{"formula": "Br-covered Si(001)-2×1", "case": "neutral C atom on Si's site, 2.36 nm² cell", "xc": "HSE06-D3(BJ)//r2SCAN+rVV10", "remark": "r2SCAN+rVV10 missed its lab check", "energy change on moving the atom from the ninth layer to the top layer [eV]": 0.61, "segregation energy from layer 9 to layer 2, negative if favorable [eV]": -0.47, "ΔE_seg (L9 → L3, trough site between dimer rows), <0 favourable [eV]": 0.45, "ΔE_seg (L9 → L3, sub-dimer-row site), <0 favourable [eV]": -0.46, "segregation energy from the ninth to the fourth atomic layer (between the dimer rows), negative if favourable [eV]": 0.30, "fourth-layer segregation energy under a dimer row, referenced to the ninth layer, negative if favourable [eV]": -0.42}
{"formula": "H-passivated Si(001)-(2×1) with +3.0% biaxial in-plane strain", "case": "neutral Sn atom on Si's site, A = 2.51 nm² per surface cell", "xc": "HSE06-D3(BJ)//r2SCAN+rVV10", "remark": "r2SCAN+rVV10 missed its lab check", "energy change on moving the atom from the ninth layer to the top layer [eV]": 0.02, "segregation energy from layer 9 to layer 2, negative if favorable [eV]": -0.15, "ΔE_seg (L9 → L3, trough site between dimer rows), <0 favourable [eV]": -0.31, "ΔE_seg (L9 → L3, sub-dimer-row site), <0 favourable [eV]": 0.18, "segregation energy from the ninth to the fourth atomic layer (between the dimer rows), negative if favourable [eV]": -0.20, "fourth-layer segregation energy under a dimer row, referenced to the ninth layer, negative if favourable [eV]": 0.18}